Simulation summary

RbLiZnS2 (C2/c, #15), biaxial ε∥ = +4.5%, (100) plane by PET-MAD-S 1.6 (machine-learned potential) → E_strained − E_unstrained 14.90 meV atom⁻¹, mean in-plane stress σ∥ (positive = tensile) 2.314 GPa